First-principles data

compound	symmetry	functional	remark	SrPdPb3–BaPdPb3 mixing energy (I4mm endmembers as reference) [meV atom⁻¹]
BaSrPd2Pb6	Amm2	rMS-RPBEl	doubtful: it includes the strain energy of another functional's geometry	0.205